First-principles data

## CrB-type vanadium monoboride, relaxed using the r2SCAN functional, c the shortest axis and b the longest
DFT-r2SCAN results
⟨v_F⟩: 4.68 ×10⁵ m/s

## NaZnSb (P4/nmm), r2SCAN structure
DFT-PBEsol results
remark: it has a gap, or nearly one, in some functional, so may be no metal
⟨v_F⟩: 5.37 ×10⁵ m/s

## TiGeSb (P4/nmm), cell and coordinates from the r²SCAN meta-GGA
DFT-r2SCAN results
⟨v_F⟩: 5.67 ×10⁵ m/s

## Co6HfGe6 (P6/mmm), cell and coordinates from the r²SCAN meta-GGA
DFT-PBEsol results
⟨v_F⟩: 3.65 ×10⁵ m/s

## 1H-AlCaSi (P-6m2), cell and coordinates from the r²SCAN meta-GGA
DFT-r2SCAN results
⟨v_F⟩: 7.29 ×10⁵ m/s

## rhombohedral silver antimony ditelluride, cell and coordinates from the r²SCAN meta-GGA
r²SCAN + SOC results
remark: without dispersion, so weakly bound layers or chains may lie too far apart; the lattice has imaginary phonons at 295 K in one or more functionals
⟨v_F⟩: 5.42 ×10⁵ m/s

## luberoite (Pt5Se4), after r2SCAN structural relaxation, unit cell with b < a < c
LAK results
⟨v_F⟩: 5.52 ×10⁵ m/s

## Cu8Rb3Se6 (C2/m), r2SCAN-optimized geometry with lattice parameters b < c < a
DFT-r2SCAN results
⟨v_F⟩: 2.51 ×10⁵ m/s

## NiSc3C4 (Immm), r2SCAN-optimized geometry with lattice parameters a < b < c
LAK results
⟨v_F⟩: 4.24 ×10⁵ m/s

## nickelphosphide (trinickel phosphide), cell and coordinates from the r²SCAN meta-GGA
DFT-r2SCAN results
⟨v_F⟩: 2.48 ×10⁵ m/s

## CaAu2 (Imma), r2SCAN structure, axes a < b < c
r²SCAN + SOC results
⟨v_F⟩: 8.70 ×10⁵ m/s

## Sn2Na5 (R-3m), cell and coordinates from the r²SCAN meta-GGA
DFT-HSE06 results
⟨v_F⟩: 6.59 ×10⁵ m/s

## Mo5As4 (I4/m), cell and coordinates from the r²SCAN meta-GGA
LAK results
⟨v_F⟩: 4.52 ×10⁵ m/s

## LuAgPb (P-62m), r2SCAN structure
DFT-r2SCAN results
⟨v_F⟩: 4.57 ×10⁵ m/s

## Sn2Rh (Cmce), r2SCAN-optimized geometry with lattice parameters b < c < a
r²SCAN + SOC results
⟨v_F⟩: 6.42 ×10⁵ m/s

## Ti6O (P-31m), cell and coordinates from the r²SCAN meta-GGA
DFT-r2SCAN results
⟨v_F⟩: 2.65 ×10⁵ m/s